First-principles data

With PBEsol, we obtain for monoclinic LiNiO$_2$ (100) [C2/m] (d$_{slab}$ = 4.7 Å) an ionisation energy of 6.72 eV.
Calculations on a neutral germanium-on-silicon antisite defect (GeSi) (site 2 of 3) in trigonal Ge$_5$Si$_3$ [P3m1] (cell size N$_{atoms}$ = 32) with PBE yield an average nearest-neighbor outward relaxation at the defect site of 0.038 Å and a maximum host-atom displacement Δr$_{max}$ of 0.047 Å.
With PBE+D3, we obtain for a nanosheet of monoclinic Bi$_3$SbSeTe$_5$ [Pm] (1-layer) (remark: doubtful) an E$_{vac}$ − E$_{CBM}$ of 3.60 eV.
With GFN1-xTB (tight binding), we obtain for a sheet of NbSe2 a density of electronic states g(E) within roughly 0.4 eV on either side of the Fermi level of 1.103 states/eV per atom.
Calculations on tetragonal ZrHfO$_4$ [I$\bar{4}$m2] with HSE06@PBE yield a calculated largest spacing between adjacent energy levels near the Fermi level of 5.967 eV and a calculated HOMO-LUMO gap of 5.967 eV.
Calculations on tetragonal B$_2$PN [P$\bar{4}$m2] with PBE0 yield a calculated energy band gap of 2.05 eV.
With PET-OMat-S (machine-learned potential), we obtain for a neutral tin-on-lithium antisite defect (SnLi) (site 1 of 6) in orthorhombic Li$_7$Sn$_2$ [Cmmm] (36-atom supercell, Li-rich conditions) a formation enthalpy of 2.55 eV.
Calculations on orthorhombic PdNiGeSi (100) [Pmn2$_1$] (d$_{slab}$ = 10.3 Å) with PBEsol yield a density of electronic states g(E) within roughly 0.2 eV on either side of the Fermi level of 0.362 states/eV per atom.
Calculations on a nanosheet of rhombohedral Sc$_2$Se$_2$Te [R$\bar{3}$m] (2-layer) with r2SCAN yield an ionisation energy of 6.04 eV.
With PBEsol, we obtain for the (001) surface of Co3B [Pnma] (6.5 Å film) a density of electronic states g(E) within roughly 0.2 eV on either side of the Fermi level of 1.153 states/eV per atom, a spin polarization near E$_F$ of -57.93 % and a maximum spin magnetic moment on a single atom of 1.526 Bohr magnetons.
Calculations on monoclinic Sn$_4$S$_5$Se$_3$ [Pm] with MACE-MPA-0+D3(BJ) (machine-learned potential) yield an average volume per atom of 23.4 Å³/atom.
Calculations on rhombohedral SnSi$_3$ (11$\bar{2}$0) [R3m] (8.1 Å thick hydrogen-passivated film) with r2SCAN yield an ionisation energy of 4.80 eV.